- HfSiO4 in the amorphous state, reaction Hf-O + NH3 → Hf-NH2 + H-O of one molecule with one Hf-O bond, at one 2.16 Å bond picked as typical, with the attacked Hf bonded to 7 O, and the leaving O to 3 Hf at angles of 90° and 147° to the bond: r2SCAN on r2SCAN+rVV10 geometries (remark: barely checked against measurements; a learned potential made the glass; other bonds change too; probably about 0.2 eV too low, to judge by coupled cluster on molecules; the search is unsure in glasses with a metal; the attacked bond doesn't fully break) saddle-point energy (isolated molecule + pristine glass taken as zero) 1.50 eV
- gaseous ZrF4(OH2), name: aquatetrafluorozirconium: ωB97M-V//ωB97X-D3(BJ) energy change of the anion on relaxation from the neutral geometry (anion consists of weakly bound fragments) -0.26 eV
- bare Ru(0001) versus methylated amorphous SiO2 (a model of SiOCH), with 2.8 Si-CH3 and 1.4 OH per nm², initial uptake of (1,3-cyclohexadiene)(p-cymene)ruthenium after the inhibitor (dimethylamino)trimethylsilane (100 Pa; a full layer wherever it stays), precursor at 10 Pa: transition-state theory on optB88-vdW//r2SCAN+rVV10 (no better than guessing on published processes) (remark: r2SCAN+rVV10 missed its lab check on sticking probabilities; first steps on ideal surfaces, not a film's selectivity; one patch of a glass that a learned potential made; the limits are for a further step that takes 1 s or no time; the slab may have a lower form; this approach missed its lab check on selectivity; uptake on Ru(0001) is rough; uptake on SiOCH is rough) lower limit of log10 r_uptake(Ru(0001)) − log10 r_uptake(SiOCH) at 250 °C -2.5, lower limit of log10 r_uptake(Ru(0001)) − log10 r_uptake(SiOCH) at 350 °C -2.1, upper limit of log10 of the uptake rate on Ru(0001) over that on SiOCH at 250 °C -1.5, upper limit of log10 of the uptake rate on Ru(0001) over that on SiOCH at 350 °C 0.9
- gas-phase dissociation SiCl(OMe)2 → Si(OMe)2 + Cl: PBE0-D3(BJ)//ωB97X-D3(BJ) (remark: not checked against measurements) D_0 2.89 eV
- amorphous SiO2 with 4.1 OH per nm², band of the antisymmetric C-H stretch of CH3 bonded to N (the lower in wavenumber of 2 such; 3 modes per cell) at the reacting site before the step O-H* + O-Hf(NEtMe)3* → (O)2Hf(NEtMe)2* + HNEtMe (earlier: Hf(NEtMe)4 binds at O-H and loses NEtMe as HNEtMe), 1.5 nm² cell: r2SCAN+rVV10 (remark: such values missed their lab check in r2SCAN+rVV10; one small patch, and a learned potential made the glass) ω_harm (intensity-weighted mean) 3004 cm-1, anharmonic frequency (Morse estimate) 2870 cm-1, harmonic wavenumber with deuterium substituted for hydrogen 2225 cm-1
- otherwise H-covered Si(110), reaction Ge2H5* → GeH* + GeH4(g) (elimination from an adsorbed fragment; the group's GeH3 leaves with one of its own H atoms) at two bonded surface atoms (Si-Ge2H5 and Si-H), 1.25 nm² cell: ωB97M-V//r2SCAN+rVV10 (remark: not checked against measurements) activation barrier 1.66 eV, energy barrier of the reverse surface reaction, from adsorbed products 0.30 eV, ΔE‡_overall, largest rise from any state to a subsequent one, desorption step included 1.77 eV
- one Mo atom on free-standing pristine monolayer 1H-MoS2: r2SCAN+rVV10 (remark: this method missed its lab check; the saddle is unconfirmed) energy at the penetration transition state, referenced to the free atom 0.91 eV, transition-state energy of through-layer migration, bulk molybdenum as reference 6.90 eV
- bare W(110), reaction HfI4 → HfI3* + I* at a full inhibitor layer of bis(dimethylamino)dimethylsilane (bound by SiMe2(NMe2)2 → SiC4H12N* + C2H6N*; 1.3 per nm²), less one molecule per cell,, 1.48 nm² cell: optB88-vdW//r2SCAN+rVV10 (remark: not checked against measurements) apparent barrier (transition state vs. separated reactants) -4.03 eV, change in transition-state energy on inhibition, inhibited minus uninhibited, most favourable site on each surface 0.44 eV, reaction energy with the products still adsorbed, referenced to the separated reactants -4.19 eV
- amorphous Si3N4 with 4.3 NH2 and 4.3 NH per nm², reaction N-H* + HfCp2Me2 → N-Hf(C5H5)2Me* + CH4 (HfCp2Me2 = bis(cyclopentadienyl)dimethylhafnium) at a full inhibitor layer of acetylacetone (enol) (bound by Hacac + NH2* → C5H7O2* + NH3; 3.4 per nm²), less one molecule per cell,, 1.16 nm² cell, gas at 10 Pa: transition-state theory on rev-vdW-DF2//r2SCAN+rVV10 (remark: not checked against measurements; its edge-sharing tetrahedra may be unusually reactive; one patch of a glass that a learned potential made; the slab has a lower form; with estimated vibrations) Arrhenius activation energy of the reaction from the adsorbed state at 250 °C 2.74 eV, log10[k(250 °C)/s⁻¹] for the adsorbed precursor state reacting -15.5, log10 of the reverse rate constant in s⁻¹ at 250 °C -1.9, log10 of the reaction probability per surface collision at 250 °C -27.7
- InGaZnO4 [P2/m, #10], Li–Ga complex (Li(Zn)–Ga(Zn)), Ga and Zn ordered in rows, charge 0, atom: Ga with 5 O at 1.88 to 2.13 Å, part of the defect: PBEsol ΔSCF on r2SCAN geometries (remark: such values missed their lab check, which had only other elements) ΔEB(Ga 2p) relative to the perfect crystal 0.18 eV
- gaseous GaCl2I, name: dichloroiodogallium: ωB97X-D3(BJ) r(Ga-Cl) (center to ligand) 2.115 Å, Ga–I separation 2.426 Å, Cl–Ga–Cl interatomic angle 118 °, angle Cl-Ga-I 121 °
- hexagonal CdS, Mo at an interstitial site: HSE06 (remark: a lower state may be missing; less sure for a partly filled d or f shell; this method missed its lab check) (+3/+2) charge transition level above the VBM 1.20 eV, (+3/+2) charge transition level below the CBM 1.03 eV, (+2/+1) charge transition level above the VBM 1.88 eV, (+2/+1) charge transition level below the CBM 0.35 eV, (+1/0) charge transition level above the VBM 2.20 eV, (+1/0) charge transition level below the CBM 0.03 eV